Calculated properties

Zr (space group P63/mmc), dissolved Li
functional: DFT-r2SCAN
remark: this method missed its lab check
equilibrium activation energy of diffusion as an interstitial, from its most stable site: 1.78 eV

non-crystalline In-Zn oxide of metal composition In:Zn = 5:1, O atom (bonded to 3 In; 3.84 Å from the defect) at an O vacancy holding two H (charge 0; as two H on metals; the missing O was bonded to 2 In and 1 Zn; nearest metals Zn at 1.9 Å, In at 2.2 Å, In at 2.4 Å, Zn at 3.2 Å and In at 3.4 Å)
functional: LAK on r2SCAN geometries
remark: such values missed their lab check; a learned potential made the glass; the structure isn't a minimum in HSE06
quadrupole coupling C_Q of ¹⁷O: 5.10 MHz

Be/Si co-doped zinc-blende GaN (25% Be and 25% Si, as fractions of cation sites), zero pressure, one Ga24Be12Si12N48 SQS
functional: DFT-PBEsol
remark: not checked against measurements
lattice constant a: 4.288 Å

hexagonal Sc (space group #194), cleavage on the (10-11) plane, bulk interplanar distance at the cut d = 2.10 Å
functional: PBEsol on rescaled r2SCAN geometries
remark: not checked against measurements
relaxed work of separation (both faces together, in the 1×1 cell): 2.70 J/m²
rigid work of separation (both faces together, unrelaxed): 2.78 J/m²
peak traction (in rigid separation, estimated at r2SCAN's peak opening): 11.6 GPa

cubic CoSi2 (space group #225), dissolved Cr, element-rich limits at μ_i = μ_i(pure element) or where a vacancy formation energy reaches zero, other compounds neglected
functional: DFT-r2SCAN
remark: not checked against measurements
equilibrium activation energy of diffusion as an interstitial, from its most stable site (Co-rich): 3.22 eV
equilibrium activation energy of diffusion as an interstitial, from its most stable site (Si-rich): 3.22 eV

wurtzite GaN (space group #186), manganese dopant on a gallium site next to fluorine in an interstitial position (Mn(Ga)–F(i)), charge -1, spin 2, about Cs symmetry, nucleus: Ga with 4 N at 1.94 to 1.96 Å, 3.2 Å from the atom with the most spin
functional: DFT-HSE06
quadrupole coupling eQVzz/h of ⁶⁹Ga: -4.06 MHz
field-gradient asymmetry η: 0.64
net spin on the atom (in its Voronoi cell): 0.007 electrons
net s spin on the atom (in its PAW sphere): 0.004 electrons
net p spin on the atom (in its PAW sphere): 0.005 electrons

In-Ga-Zn oxide (amorphous, 2:1:1 metal atomic ratio), Zn atom (bonded to 4 O; 3.29 Å from the defect) at an O vacancy with one H 2.3 Å away (charge -1; as H on metal; the missing O was bonded to 1 In and 2 Ga; the metals nearest to the vacant site are Ga at 1.7 Å, In at 1.7 Å, Ga at 2.2 Å, Zn at 3.2 Å and In at 3.2 Å)
functional: LAK on r2SCAN geometries
remark: such values missed their lab check; a learned potential made the glass; it may ionize in a larger cell; metals trap two of the electrons, and in HSE06 such forms are almost never as stable as charge +1
quadrupole coupling C_Q of ⁶⁷Zn: -23.0 MHz

SiO2(101) (α-cristobalite, 4.9 single silanols/nm²), band of the O-H stretch of weakly hydrogen-bonded OH bonded to In and Si (one mode per cell) at the reacting site after the step O-SiMe3* + InMe3 → O-InMe2* + SiMe4 (earlier: SiMe3(NMe2) binds at O-H and loses NMe2 as HNMe2), simulation cell of 1.6 nm²
functional: DFT-PBEsol
remark: not checked against measurements; another conformer than in r2SCAN+rVV10; the product may have lower forms; rough, from few k-points
infrared intensity (per cell, summed over both in-plane directions): 760 km/mol